Simulation summary

SrPdH4 (C2/c); DD-RSH-CAM with spin-orbit coupling; calculated excess of the least direct gap over the band gap by DD-RSH-CAM: 0.63 eV
MgAl₂SiN₄ (Pc, No. 7); DD-RSH-CAM; calculated excess of the least direct gap over the band gap by DD-RSH-CAM: 0.06 eV
Mg₄HfN₄ (P-1, No. 2); DD-RSH-CAM with spin-orbit coupling; calculated excess of the least direct gap over the band gap by DD-RSH-CAM: 0.10 eV
MoSi2N4 (R3m); DD-RSH-CAM with spin-orbit coupling; calculated excess of the least direct gap over the band gap by DD-RSH-CAM: 0.17 eV
ScGaO₃ (I-4m2, No. 119); DD-RSH-CAM with spin-orbit coupling; calculated excess of the least direct gap over the band gap by DD-RSH-CAM: 0.09 eV
brannerite-type MgV₂O₆; DD-RSH-CAM; calculated excess of the least direct gap over the band gap by DD-RSH-CAM: 0.01 eV
beta-CuAlO₂; DD-RSH-CAM with spin-orbit coupling; calculated excess of the least direct gap over the band gap by DD-RSH-CAM: 0.00 eV
LiCdBS₃ (Cc, No. 9); DD-RSH-CAM with spin-orbit coupling; calculated excess of the least direct gap over the band gap by DD-RSH-CAM: 0.15 eV
Zn₃Se₂Cl₂ (P-4m2, No. 115); DD-RSH-CAM with spin-orbit coupling; calculated excess of the least direct gap over the band gap by DD-RSH-CAM: 0.00 eV
Ba₇Cd₂Zn₄Hf₄O₂₁ (C2/m, No. 12); DD-RSH-CAM with spin-orbit coupling; calculated excess of the least direct gap over the band gap by DD-RSH-CAM: 0.70 eV
Hg₂GeSe₄ (I-4, No. 82); DD-RSH-CAM with spin-orbit coupling; calculated excess of the least direct gap over the band gap by DD-RSH-CAM: 0.00 eV
Ba2MoO5 (I4cm); DD-RSH-CAM with spin-orbit coupling; calculated excess of the least direct gap over the band gap by DD-RSH-CAM: 0.03 eV
NbOF (P6₃mc, No. 186); DD-RSH-CAM with spin-orbit coupling; calculated excess of the least direct gap over the band gap by DD-RSH-CAM: 0.00 eV
Li₂Cd₃Te₄ (P-43m, No. 215); DD-RSH-CAM with spin-orbit coupling; calculated excess of the least direct gap over the band gap by DD-RSH-CAM: 0.00 eV
BiNbO₂(SeO₃)₂ (Aem2, No. 39); DD-RSH-CAM with spin-orbit coupling; calculated excess of the least direct gap over the band gap by DD-RSH-CAM: 0.28 eV
ordered CdSe₀.₂₅S₀.₇₅ (P-43m, No. 215); DD-RSH-CAM with spin-orbit coupling; calculated excess of the least direct gap over the band gap by DD-RSH-CAM: 0.00 eV
Nd2MgSnO6 (P21/c); DD-RSH-CAM (remark: 4f levels left out); calculated excess of the least direct gap over the band gap by DD-RSH-CAM: 0.08 eV
NdLuSc₂O₆ (Pmc2₁, No. 26); DD-RSH-CAM (remark: 4f levels left out); calculated excess of the least direct gap over the band gap by DD-RSH-CAM: 0.07 eV
HgV₂O₆ (Pbcn, No. 60); DD-RSH-CAM with spin-orbit coupling; calculated excess of the least direct gap over the band gap by DD-RSH-CAM: 0.03 eV
Na₂SbBr₅ (C2, No. 5); DD-RSH-CAM with spin-orbit coupling; calculated excess of the least direct gap over the band gap by DD-RSH-CAM: 0.04 eV
Sr₂Hf₃O₈ (C2/m, No. 12); DD-RSH-CAM with spin-orbit coupling; calculated excess of the least direct gap over the band gap by DD-RSH-CAM: 0.18 eV
LiAgAl₂Te₄ (I-4, No. 82); DD-RSH-CAM with spin-orbit coupling; calculated excess of the least direct gap over the band gap by DD-RSH-CAM: 0.00 eV
AlBO₃ (Cc, No. 9); DD-RSH-CAM; calculated excess of the least direct gap over the band gap by DD-RSH-CAM: 0.06 eV
LiAl3GeSb2 (P3m1); DD-RSH-CAM with spin-orbit coupling; calculated excess of the least direct gap over the band gap by DD-RSH-CAM: 0.68 eV
KTmO₂ (P6₃/mmc, No. 194); DD-RSH-CAM (remark: 4f levels left out); calculated excess of the least direct gap over the band gap by DD-RSH-CAM: 0.00 eV
Li3Mg2ZnAs3 (I-4m2); DD-RSH-CAM with spin-orbit coupling; calculated excess of the least direct gap over the band gap by DD-RSH-CAM: 0.00 eV
Be₂AlF₇ (R-3, No. 148); DD-RSH-CAM; calculated excess of the least direct gap over the band gap by DD-RSH-CAM: 0.18 eV
SrHfV₂WO₁₁ (Cc, No. 9); DD-RSH-CAM with spin-orbit coupling; calculated excess of the least direct gap over the band gap by DD-RSH-CAM: 0.00 eV
TiO(SeO₃) (P2₁2₁2₁, No. 19); DD-RSH-CAM with spin-orbit coupling; calculated excess of the least direct gap over the band gap by DD-RSH-CAM: 0.40 eV
MgGaAlO₄ (Imma, No. 74); DD-RSH-CAM with spin-orbit coupling; calculated excess of the least direct gap over the band gap by DD-RSH-CAM: 0.00 eV
HgSiN₂ (I-42d, No. 122); DD-RSH-CAM with spin-orbit coupling; calculated excess of the least direct gap over the band gap by DD-RSH-CAM: 0.74 eV
SiC (Pmn2₁, No. 31); DD-RSH-CAM; calculated excess of the least direct gap over the band gap by DD-RSH-CAM: 0.51 eV